Calculated properties

formula	space group	functional	result
Zr2FeIr	Fm-3m	r²SCAN	unscreened free-carrier plasma energy ħω_p 4.10 eV; lowest plasmon excitation energy 12.94 eV; solar energy absorption of an opaque layer 43 %; luminous transmittance T_lum for a 10 nm thin film 22 %; mean ε2 over 800–2500 nm (interband only, no Drude term) 38
Ca2MgPt2Sn3	Cm	r²SCAN	unscreened free-carrier plasma energy ħω_p 3.90 eV; lowest principal unscreened plasma frequency 3.45 eV; lowest plasmon excitation energy 12.88 eV; localized surface plasmon resonance quality factor −ε_1/ε_2 at 633 nm 0.04; solar energy absorption of an opaque layer 45 %; luminous transmittance T_lum for a 10 nm thin film 27 %